GaAs, As antisite on the Ga site adjacent to a Mg-on-Ga substitution (As(Ga)–Mg(Ga)), charge +1, atom: As with 4 As at 2.44 to 2.49 Å, part of the defect; r2SCAN meta-GGA; QTAIM atomic charge of As in the ground state: 0.07 e; Δq_Bader(As) relative to the pristine bulk: 0.74 e